Calculated properties

amorphous Al2O3 with 7.2 OH per nm², GaCl3 adsorbed on a full inhibitor layer of aniline (bound by aniline + OH* → C6H6N* + H2O; 4.5 per nm²), 1.11 nm² cell by transition-state theory on HSE06-D3(BJ)//r2SCAN+rVV10 (remark: not checked against measurements; one patch of a glass that a learned potential made; the slab has a lower form; with estimated vibrations) => log10 of the molecular desorption rate constant in s⁻¹ at 150 °C 12.4
F-terminated amorphous SiO$_2$ (4.1 F nm⁻²), reaction F* + Hf(MeCp)2Me(OMe) → OMe* + Hf(MeCp)2MeF (Hf(MeCp)2Me(OMe) = methoxo(methyl)bis(methylcyclopentadienyl)hafnium), 1.45 nm² cell, gas at 10 Pa by transition-state theory on r2SCAN+rVV10 (remark: this method missed its lab check on sticking probabilities; a higher saddle may lie on the way; an unconfirmed saddle; from a constrained structure, not a true saddle; one patch of a glass that a learned potential made; the slab has a lower form) => log10 k$_r$ (reverse reaction, k$_r$ in s⁻¹) at 250 °C 3.8, log10 of the reaction probability at 250 °C -7.5
W (110), bare, tetrakis(dimethylamido)hafnium adsorbed on a full inhibitor layer of aniline (bound by aniline → C6H6N* + ½ H2; 2.7 per nm²), less one molecule per cell,, 1.48 nm² cell, gas at 10 Pa by transition-state theory on rev-vdW-DF2//r2SCAN+rVV10 (remark: not checked against measurements; with estimated vibrations) => log10 of the equilibrium fractional coverage by the intact molecule at 250 °C, ignoring reactions -7.7
amorphous HfO2 with 6.7 OH per nm², HfCl4 adsorbed on a full inhibitor layer of butanoic acid (bound by nPrCOOH + OH* → C4H7O2* + H2O; 5.0 per nm²), 1.19 nm² cell, gas at 10 Pa by transition-state theory on optB88-vdW//r2SCAN+rVV10 (remark: not checked against measurements; one patch of a glass that a learned potential made; with estimated vibrations) => log10 of the equilibrium fractional coverage by the intact molecule at 250 °C, ignoring reactions -7.4
Ru (0001), bare, reaction Ru(EtCp)2 → C14H17Ru* + H* (by C-H scission; Ru(EtCp)2 = bis(ethylcyclopentadienyl)ruthenium) at a full inhibitor layer of (diethylamino)trimethylsilane (bound by SiMe3(NEt2) → SiC7H18N* + ½ H2; 1.9 per nm²), 1.57 nm² cell by r2SCAN+rVV10 (remark: not checked against measurements; the inhibitors move aside, over an unknown barrier) => transition-state energy referenced to the reactants at infinite separation 0.45 eV, reaction barrier from the adsorbed state 1.11 eV, TS energy on the inhibited surface relative to that on the uninhibited surface, each at its best site 2.74 eV, adsorbed-product state energy with respect to the isolated reactants -0.42 eV
bare Cu(111), reaction SiMe2Cl2 → SiMe2Cl* + Cl* (SiMe2Cl2 = dichlorodimethylsilane), 0.88 nm² cell, gas at 10 Pa by transition-state theory on optB88-vdW//r2SCAN+rVV10 (remark: r2SCAN+rVV10 missed its lab check on sticking probabilities; the product can fall back, so it assumes a further step that takes 1 s) => log10 of the net turnover frequency in s⁻¹ at 150 °C, neglecting competing reactions -5.6, log10 of the net turnover frequency in s⁻¹ at 250 °C, neglecting competing reactions -5.8, log10 of the net turnover frequency in s⁻¹ at 350 °C, neglecting competing reactions -6.8, log10 of the net turnover frequency in s⁻¹ at 450 °C, neglecting competing reactions -7.5
a-MoO$_3$ with 4.1 OH/nm² (Mo native oxide model), reaction [C5H4N]H* + MoO2Cl2 → [C5H4N]MoO2Cl* + HCl at a full inhibitor layer of pyridine (bound by pyridine → C5H4N* + H*; 2.0 per nm²), 1.46 nm² cell, gas at 10 Pa by transition-state theory on HSE06-D3(BJ)//r2SCAN+rVV10 (remark: not checked against measurements; a structure isn't fully relaxed; from a constrained structure, not a true saddle; its electronic state is in doubt; one patch of a glass that a learned potential made; with estimated vibrations) => log10 of the net turnover frequency in s⁻¹ at 250 °C, neglecting competing reactions 0.8, log10 of the net turnover frequency in s⁻¹ at 400 °C, neglecting competing reactions 1.1, log10 of the net turnover frequency in s⁻¹ at 550 °C, neglecting competing reactions 0.9
H-covered Ru(0001) (θ = 1 ML, fcc hollow) versus amorphous SiO$_2$ (4.1 OH per nm²), initial uptake of methoxo(methyl)bis(methylcyclopentadienyl)hafnium with no inhibitor, precursor at 10 Pa by transition-state theory on optB88-vdW//r2SCAN+rVV10 (no better than guessing on published processes) (remark: r2SCAN+rVV10 missed its lab check on sticking probabilities; first steps on ideal surfaces, not a film's selectivity; one patch of a glass that a learned potential made; the limits are for a further step that takes 1 s or no time; the reference surface relaxed to a lower form; the slab has a lower form; this approach missed its lab check on selectivity; uptake on H-covered Ru may be too high) => lower limit of the decadic logarithm of the H-covered Ru/SiO$_2$ uptake rate ratio at 150 °C -13.9, lower limit of the decadic logarithm of the H-covered Ru/SiO$_2$ uptake rate ratio at 250 °C -12.4, lower limit of the decadic logarithm of the H-covered Ru/SiO$_2$ uptake rate ratio at 350 °C -11.2, upper limit of the decadic logarithm of the H-covered Ru/SiO$_2$ uptake rate ratio at 150 °C -5.1, upper limit of the decadic logarithm of the H-covered Ru/SiO$_2$ uptake rate ratio at 250 °C -5.3, upper limit of the decadic logarithm of the H-covered Ru/SiO$_2$ uptake rate ratio at 350 °C -5.3
bare TiN(100), bis(ethylcyclopentadienyl)ruthenium adsorbed on a full inhibitor layer of acetone (bound by acetone → C3H5O* + ½ H2; 3.4 per nm²), 1.78 nm² cell by r2SCAN+rVV10 (remark: not checked against measurements) => molecular adsorption energy, E(surface + molecule) − E(surface) − E(molecule) -0.71 eV
Co (0001), bare, reaction [C4H9O3P]H* + MoCl5 → [C4H9O3P]MoCl4* + HCl at a full inhibitor layer of butylphosphonic acid (bound by BuPO3H2 → PC4H10O3* + ½ H2; 5.4 per nm²), less one molecule per cell,, 1.47 nm² cell by r2SCAN+rVV10 (remark: not checked against measurements; its electronic state is in doubt) => adsorbed-product state energy with respect to the isolated reactants -1.26 eV
Si$_{0.5}$Ge$_{0.5}$(100) with OH on each dimer's Si and H on its Ge, on alternate sides of the row, reaction O-H* + Ru(tmm)(CO)3 → O-Ru(CO)3(tmm·H)* (Ru(tmm)(CO)3 = tricarbonyl(trimethylenemethane)ruthenium) at a full inhibitor layer of (dimethylamino)trimethylsilane (bound by SiMe3(NMe2) + H* → SiC3H9* + C2H7N; 3.3 per nm²), less one molecule per cell,, 1.22 nm² cell by optB88-vdW//r2SCAN+rVV10 (remark: not checked against measurements; one random arrangement of the alloy) => transition-state energy referenced to the reactants at infinite separation 0.65 eV, reaction barrier from the adsorbed state 1.39 eV, TS energy on the inhibited surface relative to that on the uninhibited surface, each at its best site 0.42 eV, adsorbed-product state energy with respect to the isolated reactants -0.28 eV
disordered RuO2 layer on Ru(0001), with 3.8 OH per nm² (a model of ruthenium's native oxide), tetrakis(dimethylamido)hafnium adsorbed on a full inhibitor layer of butanethiol (bound by BuSH + OH* → C4H9S* + H2O; 3.8 per nm²), 1.57 nm² cell by transition-state theory on optB88-vdW//r2SCAN+rVV10 (remark: not checked against measurements; its electronic state is in doubt; one patch of a glass that a learned potential made; with estimated vibrations) => Arrhenius activation energy E$_a$,des for desorption of the intact molecule, T = 250 °C 1.03 eV, log10 of the molecular desorption rate constant in s⁻¹ at 150 °C 6.8, log10 of the molecular desorption rate constant in s⁻¹ at 250 °C 9.2, log10 of the molecular desorption rate constant in s⁻¹ at 350 °C 10.8
a-Si$_3$N$_4$ surface bearing 4.3 NH$_2$ groups and 4.3 NH groups per nm², reaction [C7H5O2]* + MoO2Cl2 → Cl* + [C7H5O2]MoO2Cl at a full inhibitor layer of benzoic acid (bound by PhCOOH + NH2* → C7H5O2* + NH3; 4.3 per nm²), less one molecule per cell,, 1.16 nm² cell, gas at 10 Pa by transition-state theory on rev-vdW-DF2//r2SCAN+rVV10 (remark: not checked against measurements; an unconfirmed saddle; its edge-sharing tetrahedra may be unusually reactive; one patch of a glass that a learned potential made; the slab has a lower form; with estimated vibrations) => log10 of the net turnover frequency in s⁻¹ at 250 °C, neglecting competing reactions -14.8, log10 of the net turnover frequency in s⁻¹ at 400 °C, neglecting competing reactions -11.6, log10 of the net turnover frequency in s⁻¹ at 550 °C, neglecting competing reactions -9.6
Mo (110), bare, reaction MoCl5 → MoCl5* (between the inhibitors) at a full inhibitor layer of hexanethiol (bound by HexSH → C6H13S* + ½ H2; 5.9 per nm²), less one molecule per cell,, 1.54 nm² cell by r2SCAN+rVV10 (remark: not checked against measurements; the inhibitors move aside, over an unknown barrier; the reference layer relaxed to a lower form) => adsorbed-product state energy with respect to the isolated reactants -4.03 eV